Formula, Symmetry, Theory, Result
ZrS2Cl2, C2/m, r2SCAN+rVV10, "vertical distance between the top and bottom atoms of a layer 3.97 Å; basal spacing of the crystal 6.15 Å; d_min (interlayer, atom to atom) 3.47 Å"
CuTaPS5, P-1, r2SCAN+rVV10, "vertical distance between the top and bottom atoms of a layer 5.39 Å; basal spacing of the crystal 6.60 Å; d_min (interlayer, atom to atom) 3.43 Å"
C4H5AgN4O3, P21, r2SCAN+rVV10, "vertical distance between the top and bottom atoms of a layer 9.21 Å; basal spacing of the crystal 7.69 Å; d_min (interlayer, atom to atom) 2.00 Å"
BiVTi, I4/mmm, r2SCAN+rVV10, "vertical distance between the top and bottom atoms of a layer 7.53 Å; monolayer strain on release from the crystal 0.7 %; basal spacing of the crystal 11.45 Å; d_min (interlayer, atom to atom) 3.78 Å"
ZrNH3F4, P-1, r2SCAN+rVV10, "vertical distance between the top and bottom atoms of a layer 7.07 Å; basal spacing of the crystal 7.61 Å; d_min (interlayer, atom to atom) 1.91 Å"
IrCrTe, Amm2, r2SCAN+rVV10, "vertical distance between the top and bottom atoms of a layer 5.46 Å; basal spacing of the crystal 8.30 Å; d_min (interlayer, atom to atom) 3.94 Å"
Rb7FrO3, P3m1, r2SCAN+rVV10, "vertical distance between the top and bottom atoms of a layer 3.13 Å; monolayer strain on release from the crystal 1.6 %; basal spacing of the crystal 7.79 Å; d_min (interlayer, atom to atom) 5.14 Å"
IrPbAg2Cl8, P2/m, r2SCAN+rVV10, "vertical distance between the top and bottom atoms of a layer 3.04 Å; basal spacing of the crystal 5.43 Å; d_min (interlayer, atom to atom) 3.47 Å"
Co2TaSe3, P21/m, r2SCAN+rVV10, "vertical distance between the top and bottom atoms of a layer 3.55 Å; monolayer strain on release from the crystal 0.0 %; basal spacing of the crystal 6.21 Å; d_min (interlayer, atom to atom) 3.65 Å"
C5H3CoN8NaO2, C2/c, r2SCAN+rVV10, "vertical distance between the top and bottom atoms of a layer 13.84 Å; basal spacing of the crystal 14.41 Å; d_min (interlayer, atom to atom) 2.42 Å"
ErAgP2Se6, P-31c, r2SCAN+rVV10, "vertical distance between the top and bottom atoms of a layer 3.57 Å; monolayer strain on release from the crystal 0.0 %; basal spacing of the crystal 6.74 Å; d_min (interlayer, atom to atom) 3.85 Å"
Co(C4H6N8)(N3)2, P-1, r2SCAN+rVV10, "vertical distance between the top and bottom atoms of a layer 2.98 Å; basal spacing of the crystal 4.00 Å; d_min (interlayer, atom to atom) 2.43 Å"